Q: What does r²SCAN give for ScTaN2(0001) (space group P6_3/mmc, no. 194)?
A: The surface energy σ is 3.2 J/m^2.

Q: What does r²SCAN give for RbAuO2 (space group Pmmm, no. 47)?
A: The bulk modulus K is 53 GPa.

Q: What does r²SCAN+U give for Mg2FeGaAl2O8 (space group Imm2)?
A: The calculated E_g (direct) is 3.31 eV and the calculated E_g (with SOC) is 3.31 eV.

Q: What does r²SCAN+D4 give for rocksalt GeS (space group Fm-3m, no. 225)?
A: The theoretical density is 4.49 g/cm³, the signed distance to the hull of all other phases (positive above) is 137 meV/atom and the N(E_F) is 0.00 per eV per atom.
In experiments on GeS (amorphous), the density is 3.31 g/cm³ (red-brown form, specific gravity).

Task: estimate the r²SCAN result for the (110) surface of Mg2RuO4 (space group Fd-3m).
Answer: surface energy σ 1.2 J/m^2

Q: What does r²SCAN+U give for Mg3WO5 (space group C2/m, no. 12)?
A: The maximum local moment m_max is 0.93 Bohr magnetons, the saturation magnetization is 0.00 T and the min(E_non-FM) − E_FM is -3 meV per magnetic atom.

Q: What does r²SCAN+U give for Sr6YFe(BO3)6 (space group R-3, no. 148)?
A: The phonon mean free path at 50% cumulative lattice thermal conductivity at 300 K (BTE, r2SCAN+U) is 18.4 nm and the Γ_4ph/Γ_total of heat-carrying phonons at 300 K (r2SCAN+U, BTE) is 8.9 %.

Q: What does Boltzmann equation in the hybrid HSE06 give for Sr3IrO6 (space group P2_1/c, no. 14)?
A: The wave-like tunneling fraction of κ_L at 300 K from the Boltzmann transport equation with HSE06 is 19.14 % and the HSE06 average phonon linewidth-to-frequency ratio at 300 K is 3.8 %.

Q: What does r²SCAN give for Sm2Zr3O9 (space group P-1, no. 2)?
A: The theoretical density is 6.63 g/cm³ and the signed distance to the hull of all other phases (positive above) is 18 meV/atom.

Q: What does r²SCAN give for BeSc4SiS3 (space group P3m1)?
A: The formation energy is -1.6 eV/atom.

Task: estimate the r²SCAN result for Ti5C4H (space group I4/m, no. 87) (spin-orbit: if heavy).
Answer: ω_log 42.7 meV, clean-limit London penetration depth (r2SCAN, with any spin-orbit correction) 65 nm, clean-limit coherence length (r2SCAN, with any SOC correction) 325 nm, relative width of the superconducting gap distribution on the Fermi surface in r2SCAN, with any spin-orbit coupling correction 70 % and λ⟨ω²⟩ (r2SCAN, with any SOC correction) 1173 meV²

Task: estimate the r²SCAN result for BaRu2O4 (space group Pmmn, no. 59).
Answer: formation energy -1.5 eV/atom

Task: estimate the Boltzmann equation in the hybrid HSE06 result for BaLaY3Si3O13 (space group P-1, no. 2).
Answer: wave-like tunneling fraction of κ_L at 300 K from the Boltzmann transport equation with HSE06 26.43 %, ratio of maximum to minimum directional lattice thermal conductivity at 300 K from the Boltzmann transport equation with HSE06 1.25, lattice thermal conductivity along the least conductive direction at 300 K (BTE, HSE06) 1.61 W/(m K), HSE06 average phonon linewidth-to-frequency ratio at 300 K 2.7 % and mean phonon thermal conductivity at 300 K from Boltzmann transport with the HSE06 hybrid functional 1.85 W/(m K)

Q: What does r²SCAN+rVV10 give for InAsSe3 (space group Cm, no. 8)?
A: The theoretical density is 5.66 g/cm³ and the crystal binding energy relative to isolated atoms is 3.15 eV/atom.

Task: estimate the r²SCAN result for NiBe2 (space group R3m, no. 160).
Answer: calculated energy gap 0.0 eV

Q: What does r²SCAN give for Dy6MoO12 (space group P2_1/c, no. 14)?
A: The formation energy is -3.6 eV/atom.

Q: What does HSE06 give for Rb2ZrAs2 (space group P4_2/mcm, no. 132)?
A: The calculated E_g (direct) is 1.12 eV.

Task: estimate the r²SCAN result for MgAl2GeN4(010) (space group Pmn2_1, no. 31).
Answer: surface energy σ 2.0 J/m^2

Task: estimate the r²SCAN result for La5Ir3 (space group I-4, no. 82).
Answer: formation energy -0.7 eV/atom

Task: estimate the r²SCAN result for Zn6Ge5SiAs12 (space group C2, no. 5).
Answer: bulk modulus K 71 GPa

Q: What does r²SCAN give for CaZnO2 (space group Pnma)?
A: The magnetic moment is 0.0 Bohr magnetons per atom.

Q: What does r²SCAN give for the (011) surface of Pd2GeAs (space group Pmn21)?
A: The surface energy σ is 0.9 J/m^2.

Task: estimate the r²SCAN+rVV10 result for Ba2Ag7 (space group Cmcm, no. 63).
Answer: theoretical density 8.26 g/cm³, signed distance to the hull of all other phases (positive above) 50 meV/atom, crystal binding energy relative to isolated atoms 3.08 eV/atom and N(E_F) 0.49 per eV per atom

Task: estimate the r²SCAN result for BaTa4O6(001) (space group P4/mmm, no. 123).
Answer: surface energy σ 1.2 J/m^2